Calculated properties

Task: estimate the r²SCAN ΔSCF on HSE06 geometries result for an O atom (bonded to 1 O at 1.43 Å and 1 Si at 1.65 Å with an angle of 107°; bonded to the added O; 1.2 Å into the amorphous SiO2 from the interface) at interstitial O (charge 0; 1.6 Å into the amorphous SiO2 from the interface) in a stack of a-SiO2/a-InGaZnO4 stack (remark: atoms' shifts narrowly missed their lab check; one small model of the interface; a final state kept from drawing electrons into an empty level).
Answer: core-level O 1s binding-energy shift (relative to the same atom without the defect) 1.29 eV

Task: estimate the LAK ΔSCF on r²SCAN geometries result for the O atom (of those within 4 Å) whose 1s level changes most at interstitial H (charge -1) in amorphous In-Zn-O with In:Zn = 1:5 (remark: not checked against measurements; a learned potential made the glass; without the cell's charged background, about 0.2 eV higher per unit of positive charge; some sites aren't minima in HSE06; some sites include a lasting rearrangement of the glass; most sites probably have a lower form).
Answer: core-level O 1s binding-energy shift (relative to its element's mean in the defect-free film, mean over 24 sites) -0.16 eV, core-level O 1s binding-energy shift (relative to its element's mean in the defect-free film, lowest of 24 sites) -0.97 eV, core-level O 1s binding-energy shift (relative to its element's mean in the defect-free film, highest of 24 sites) 0.51 eV, core-level O 1s binding-energy shift (relative to its element's mean in the defect-free film, mean over the 3 sites where it's bonded to 1 In and 2 Zn) -0.67 eV, core-level O 1s binding-energy shift (relative to its element's mean in the defect-free film, mean over the 8 sites where it's bonded to 1 In and 3 Zn) -0.05 eV and core-level O 1s binding-energy shift (relative to its element's mean in the defect-free film, mean over the 7 sites where it's bonded to 4 Zn) -0.17 eV

Q: What does HSE06 ΔSCF on r²SCAN geometries give for an O atom (neighbours In at 2.06 Å (which has 5 O), Zn at 2.07 Å (5 O), In at 2.19 Å (6 O), In at 2.55 Å (6 O)) in amorphous InGaZnO4 cooled from the melt at 3 K/ps (pristine, quenched model 6) (remark: not checked against measurements; a learned potential made the glass)?
A: The core-level O 1s binding-energy shift (relative to its element's mean in the defect-free film) is -0.69 eV.

Task: estimate the r²SCAN ΔSCF result for an O atom (neighbours Ga at 1.90 Å (which has 4 O), Ga at 1.94 Å (4 O), Ga at 1.98 Å (5 O); 1.47 Å from the defect) at an O vacancy (charge +2; the missing O was bonded to 4 Ga; nearest metals Ga at 2.1 Å, Ga at 2.1 Å, Ga at 2.3 Å, Ga at 2.4 Å and Ga at 3.1 Å) in am-Ga2O3 (remark: not checked against measurements; a learned potential made the glass; without the cell's charged background, about 0.2 eV higher per unit of positive charge).
Answer: core-level O 1s binding-energy shift (relative to its element's mean in the defect-free film) 0.61 eV

Q: What does PBEsol ΔSCF on HSE06+D3(BJ) geometries give for an O atom (bonded to 3 Hf at 2.15 to 2.31 Å; 0.0 Å from the defect's centre; 2.0 Å into the amorphous HfO2 from the interface) at an O dangling bond (backed by three Hf) (charge -1; 2.0 Å into the amorphous HfO2 from the interface) in a stack of non-crystalline HfO2 on top of a single MoS2 monolayer (remark: atoms' shifts narrowly missed their lab check; one small model of the interface)?
A: The core-level O 1s binding-energy shift (relative to the same atom without the defect) is -2.28 eV, the initial-state part of the O 1s shift (relative to the same atom without the defect) is -1.52 eV and the final-state (screening) part of the O 1s shift (relative to the same atom without the defect) is -0.76 eV.

Q: What does HSE06 ΔSCF on r²SCAN geometries give for an O atom (of a hydroxyl; neighbours Ga at 1.86 Å (which has 4 O), In at 2.26 Å (5 O); H at 0.986 Å; 0.99 Å from the defect) at interstitial H (charge -1; as a hydroxyl; nearest metals Ga at 2.4 Å, In at 2.7 Å, Ga at 2.8 Å, Ga at 3.1 Å and Ga at 3.2 Å) in amorphous In-Ga-O with In:Ga = 1:2 (remark: a learned potential made the glass; metals trap two of the electrons, and in HSE06 such forms are almost never as stable as charge +1; includes a lasting rearrangement of the glass; without the cell's charged background, about 0.2 eV higher per unit of positive charge)?
A: The core-level O 1s binding-energy shift (relative to its element's mean in the defect-free film) is 0.64 eV.

Task: estimate the r²SCAN ΔSCF on HSE06 geometries result for an O atom (bonded to 2 Si at 1.61 to 1.62 Å with an angle of 126°; 2.0 Å from the defect's centre; 5.3 Å into the amorphous SiO2 from the interface) at a Si dangling bond (backed by three O) with added F (charge 0; 4.6 Å into the amorphous SiO2 from the interface) in a stack of SiO2 layer on the (110) surface of silicon (remark: atoms' shifts narrowly missed their lab check; one small model of the interface).
Answer: core-level O 1s binding-energy shift (relative to the mean line inside the amorphous SiO2 without the defect) 0.12 eV

Q: What does PBEsol ΔSCF on HSE06 geometries give for an O atom (bonded to 2 Si at 1.61 to 1.69 Å with an angle of 116°; 3.0 Å from the defect's centre; 0.4 Å into the amorphous SiO2 from the interface) at a Ge dangling bond (backed by two Si and one Ge) (charge -1; 1.0 Å into the Si0.75Ge0.25 from the interface) in a stack of SiO2/Si0.75Ge0.25(001) with the substrate at its relaxed lattice constant (remark: atoms' shifts narrowly missed their lab check; one small model of the interface; the alloy is an ordered stand-in)?
A: The core-level O 1s binding-energy shift (relative to the mean line inside the amorphous SiO2 without the defect) is -1.86 eV, the initial-state part of the O 1s shift (relative to the mean line inside the amorphous SiO2 without the defect) is -0.61 eV and the final-state (screening) part of the O 1s shift (relative to the mean line inside the amorphous SiO2 without the defect) is -1.25 eV.

Q: What does LAK ΔSCF on r²SCAN geometries give for an O atom (neighbours Zn at 1.91 Å (which has 5 O), Zn at 1.96 Å (4 O), In at 2.12 Å (5 O); 2.52 Å from the defect) at interstitial H (charge -1; as H on metal; nearest metals Zn at 1.8 Å, In at 1.9 Å, Zn at 2.3 Å, Zn at 2.9 Å and In at 3.5 Å) in amorphous In-Zn-O with In:Zn = 2:1 (remark: not checked against measurements; a learned potential made the glass; usually not the lowest form at this charge; without the cell's charged background, about 0.2 eV higher per unit of positive charge)?
A: The core-level O 1s binding-energy shift (relative to its element's mean in the defect-free film) is -0.44 eV.

Task: estimate the LAK ΔSCF on r²SCAN geometries result for an O atom (bonded to 1 Mo at 2.01 Å and 2 Hf at 2.03 to 2.05 Å; 2.9 Å from the defect's centre; 1.9 Å into the monoclinic HfO2(010) from the electrode's outer plane) at N on O's site (1.7 Å into the monoclinic HfO2(010) from the electrode's outer plane) in a stack of Mo(110)/monoclinic HfO2(010)/Mo(110) with an excess of 5.6 O atoms nm⁻² (remark: atoms' shifts narrowly missed their lab check; one small model of the interface).
Answer: core-level O 1s binding-energy shift (relative to the same atom without the defect) -0.11 eV

Q: What does r²SCAN ΔSCF give for an O atom (neighbours Ga at 1.82 Å (which has 4 O), Zn at 1.98 Å (4 O), In at 2.06 Å (4 O)) in amorphous In-Ga-Zn oxide (In:Ga:Zn = 1:3:6) (defect-free, quenched sample 7) (remark: not checked against measurements; a learned potential made the glass)?
A: The core-level O 1s binding-energy shift (relative to its element's mean in the defect-free film) is 0.21 eV.

Q: What does all-electron r²SCAN ΔSCF on r²SCAN+rVV10 geometries give for an O atom (bonded to H and C) of gaseous phenol (isolated molecule)?
A: The core-level O 1s binding-energy shift (relative to O bonded to 2 H in gaseous H2O) is -0.54 eV.

Q: What does r²SCAN ΔSCF give for an O atom (neighbours Zn at 1.93 Å (which has 4 O), In at 2.09 Å (6 O), In at 2.13 Å (5 O); 2.51 Å from the defect) at an O vacancy with one H 2.6 Å away (charge -1; as H on metal; the missing O was bonded to 2 In and 2 Zn; the metals nearest to the vacant site are Zn at 1.6 Å, In at 1.9 Å, In at 2.1 Å, Zn at 2.5 Å and Zn at 3.5 Å) in a-In–Ga–Zn–O with cation ratio In:Ga:Zn = 2:1:1 (remark: not checked against measurements; a learned potential made the glass; metals trap two of the electrons, and in HSE06 such forms are almost never as stable as charge +1; without the cell's charged background, about 0.2 eV higher per unit of positive charge)?
A: The core-level O 1s binding-energy shift (relative to its element's mean in the defect-free film) is -0.64 eV.

Task: estimate the HSE06 ΔSCF on r²SCAN geometries result for an O atom (neighbours Ga at 1.81 Å (which has 4 O), Ga at 1.86 Å (4 O), In at 2.12 Å (6 O); 2.06 Å from the defect) at an O vacancy (charge +2; the missing O was bonded to 1 In and 2 Ga; nearest metals Ga at 2.3 Å, Ga at 2.4 Å, In at 2.6 Å, Zn at 2.8 Å and Ga at 3.1 Å) in a-In–Ga–Zn–O with cation ratio In:Ga:Zn = 2:3:1 (remark: not checked against measurements; a learned potential made the glass; includes a lasting rearrangement of the glass; without the cell's charged background, about 0.2 eV higher per unit of positive charge).
Answer: core-level O 1s binding-energy shift (relative to its element's mean in the defect-free film) 0.60 eV

Q: What does PBEsol ΔSCF on r²SCAN geometries give for an O atom (bonded to 4 Hf at 2.11 to 2.37 Å; 3.7 Å from the defect's centre; 4.3 Å into the monoclinic HfO2(001) from the electrode's outer plane) at H on O's site (1.6 Å into the monoclinic HfO2(001) from the electrode's outer plane) in a stack of monoclinic HfO2(001) between Ti3AlC(001) electrodes (remark: atoms' shifts narrowly missed their lab check; one small model of the interface; the stack's own moments are left out; the shift's zero is unsure by a few tenths of an eV)?
A: The core-level O 1s binding-energy shift (relative to the mean line 3 to 5.5 Å from the metal in the monoclinic HfO2(001) without the defect) is -0.01 eV, the initial-state part of the O 1s shift (relative to the mean line 3 to 5.5 Å from the metal in the monoclinic HfO2(001) without the defect) is 0.08 eV and the final-state (screening) part of the O 1s shift (relative to the mean line 3 to 5.5 Å from the metal in the monoclinic HfO2(001) without the defect) is -0.09 eV.

Q: What does PBEsol ΔSCF on HSE06 geometries give for an O atom (bonded to 1 Ga at 1.89 Å, 2 Zn at 2.05 to 2.06 Å and 1 In at 2.29 Å; 2.5 Å from the defect's centre; 5.7 Å into the amorphous InGaZnO4 from the other interface) at an O vacancy (charge 0; 6.4 Å into the amorphous InGaZnO4 from the interface) in a stack of a-Al2O3/a-InGaZnO4 stack (remark: atoms' shifts narrowly missed their lab check; one small model of the interface)?
A: The core-level O 1s binding-energy shift (relative to the mean line inside the amorphous InGaZnO4 without the defect) is 0.14 eV, the initial-state part of the O 1s shift (relative to the mean line inside the amorphous InGaZnO4 without the defect) is 0.35 eV and the final-state (screening) part of the O 1s shift (relative to the mean line inside the amorphous InGaZnO4 without the defect) is -0.21 eV.